Computed values

We ran r2SCAN+rVV10 on a Zr-for-vanadium substitution (Zr_V) in Ta2V3Mo (R-3m) (1 out of 12) and found that its substitution energy is 1.7 eV.

We ran PET-OMat-S (machine-learned potential) on a Co-for-Rh substitution (Co_Rh) in Hf3Rh2PdGaAl2 (Cm) (1 out of 6) and found that its substitution energy is 0.9 eV.

When a Ge-for-Al substitution (Ge_Al) (next to 6 Al, 2 Nb, 2 Ti and 2 W) in TiNbWAl5 (P4/mmm) (1 out of 20) is calculated with PET-OMat-S (machine-learned potential), the substitution energy is 0.4 eV.

We ran HSE06 hybrid DFT on a vanadium-for-Ti substitution (next to 4 Al and 8 Ti) in Ti5Zn2Al (I4/mmm) (1 out of 20) and found that its substitution energy is 0.2 eV.